DFT (r2SCAN) gives lanthanum indium oxide (#194) an electron effective mass of 0.41 m_e.

DFT (r2SCAN) predicts that LaScPt2Sn2 (#164) has a cell volume per atom of 22 Å³ per atom.

DFT (r2SCAN) predicts that NbMnB (P-62m) has a shortest Mn–B bond length of 2.15 Å and a shortest Nb–B bond length of 2.40 Å.

DFT (r2SCAN) predicts that BaRh2Ga3 (#63) has an average net Bader charge per Ba atom of 1.19 e, an average net Bader charge per Rh atom of -0.82 e and an average net Bader charge per Ga atom of 0.15 e.

DFT (r2SCAN) gives ZrTaCu2Ge4 (#99) a worst-axis ρ0λ of 85.5 ×10⁻¹⁶ Ω m².

DFT (r2SCAN) gives VRh2Ir (#40) a L* (CIELAB colour) of 88, an a* (CIELAB colour) of -1, a colour coordinate b* of -1 and a chroma C* of 1.

r²SCAN+rVV10 predicts that Cs6HI2Cl3 (#12) has a computed smallest valence-to-conduction band separation at the same k-point of 3.51 eV and a bandgap calculated with spin–orbit coupling (SOC) of 3.46 eV.

DFT (r2SCAN) predicts that LuMn2 (Cmcm) has a lutetium 5d density of states at the Fermi energy per eV per lutetium atom of 0.76, a lutetium 4f density of states at the Fermi energy per eV per lutetium atom of 0.004 and a manganese 3d density of states at the Fermi energy per eV per manganese atom of 0.48.

DFT (r2SCAN) predicts that VMoRh6 (P4/mmm) has a cell volume per atom of 14 Å³ per atom.

DFT (r2SCAN) gives Hf2ZrIn (#139) a modulus of the zirconium nuclear quadrupole coupling e²Qq/h of 46.1 MHz, a highest Zr NQR frequency of 13.8 MHz, a Vzz at the In nucleus of 3.70 ×10²¹ V/m², an In quadrupolar asymmetry parameter ηQ of 0.00, a modulus of the indium nuclear quadrupole coupling e²Qq/h of 69.1 MHz and a highest In NQR frequency of 11.5 MHz.

DFT (r2SCAN) gives KCuSc2S4 (#63) an electron effective mass mn* (density of states) of 1.5 m_e, a NC (300 K) of 4.6e+19 cm^-3, an energy difference between the first and second conduction bands of 0.00 eV, a valence-band hole effective mass of 0.77 m_e, a density of states effective mass of holes of 0.94 m_e and a 300 K effective density of valence-band states NV of 2.3e+19 cm^-3.

DFT (r2SCAN) predicts that Sr2CuTaO6 (C2/m) has an electron effective mass mn* (density of states) of 2.2 m_e, a NC (300 K) of 8e+19 cm^-3, an energy difference between the first and second conduction bands of 4.08 eV, a valence-band hole effective mass of 1.3 m_e, a density of states effective mass of holes of 4.6 m_e and a 300 K effective density of valence-band states NV of 2.5e+20 cm^-3.

hybrid DFT (HSE06) gives beta-glycine (aminoacetic acid) (#4) a computed smallest valence-to-conduction band separation at the same k-point of 7.12 eV and a bandgap calculated with spin–orbit coupling (SOC) of 7.00 eV.

r²SCAN+rVV10 shifted to the HSE06 gap gives C15H14N3O2Pd (#2) a refractive index at 589 nm for light polarized at 43° to b of 1.71, a refractive index (589 nm, 21° from c) of 2.05 and an index of refraction at 589 nm along a principal axis tilted 46° from a of 2.56.

DFT (r2SCAN) gives HfTi2Se4 (#12) a Vzz at the Hf nucleus of -19.4 ×10²¹ V/m², a Hf quadrupolar asymmetry parameter ηQ of 0.56, a modulus of the hafnium nuclear quadrupole coupling e²Qq/h of 1585 MHz, a highest Hf NQR frequency of 328 MHz, a Vzz at the Ti nucleus of -2.31 ×10²¹ V/m² and a Ti quadrupolar asymmetry parameter ηQ of 0.92.

DFT (r2SCAN) predicts that WFe2Pt (#119) has an intensity reflection coefficient at 450 nm of 57 %, an intensity reflection coefficient at 550 nm of 55 %, an intensity reflection coefficient at 633 nm of 56 % and an intensity reflection coefficient at 650 nm of 55 %.

r²SCAN+U gives barium cobalt vanadate (#148) a computed band gap Eg of 2.6 eV.

DFT (r2SCAN) predicts that ThCuPO (P4/nmm) has a mean Bader basin volume V_Bader of Th of 18.4 Å^3, a mean Bader basin volume V_Bader of Cu of 12.2 Å^3, a mean Bader basin volume V_Bader of P of 20.7 Å^3 and a mean Bader basin volume V_Bader of O of 11.6 Å^3.

DFT (r2SCAN) gives Hf2NiZn (#123) a Hf-site μ_spin magnitude (incl. SOC) of 0.21 Bohr magnetons and a Ni-site μ_spin magnitude (incl. SOC) of 0.44 Bohr magnetons.

DFT (r2SCAN) predicts that cerium nickel borocarbide (#139) has an ε2 at 3 eV excluding the intraband (Drude) term of 10 and an ε2 at 5 eV excluding the intraband (Drude) term of 6.1.

DFT (r2SCAN) gives Sc6BiAs2Te3 (#12) a position of the reflectivity dip of 580 nm and a reflectance at the dip minimum of 33 %.

r²SCAN+U gives Na2Co(SeO4)2 (#2) a cell volume per atom of 14 Å³ per atom.

r²SCAN+rVV10 gives KLiNpCl5 (#15) a hole band mass in a direction inclined at 2° to [001] of 3.7 m_e and an effective mass of holes at 2° to the bc-plane normal of 50 m_e.

r²SCAN+U+rVV10 gives (NH4)2Mn(H2P2O7)2·2H2O (#2) a Vzz at the N nucleus of 0.42 ×10²¹ V/m², a N quadrupolar asymmetry parameter ηQ of 0.92, a modulus of the nitrogen nuclear quadrupole coupling e²Qq/h of 0.210 MHz, a highest N NQR frequency of 0.206 MHz, a Vzz at the Mn nucleus of 2.19 ×10²¹ V/m² and a Mn quadrupolar asymmetry parameter ηQ of 0.40.